Task: estimate the r²SCAN+D3(BJ)-ATM result for a Ga-on-Zn substitution (GaZn) in Ba₃Mg₂Zn (space group P4/mmm) (site fraction 1/4).
Answer: substitution energy E_sub -0.54 eV

Task: estimate the GGA-PBEsol result for a (010) slab of InGa₄AsSb₄ (space group Cm) (film 4.3 angstroms in thickness).
Answer: ionisation energy 4.89 eV

Q: What does PET-OMat-S (machine-learned potential) give for In₇As₃Sb₄ (space group R3m)?
A: The B_0 is 40 GPa.

Task: estimate the HSE06 hybrid DFT result for a Si-on-P substitution (SiP) in ordered InP₀.₄As₀.₆ (space group C2) (site fraction 1/6) (remark: doubtful: it includes the strain energy of another functional's geometry).
Answer: substitution energy E_sub 2.06 eV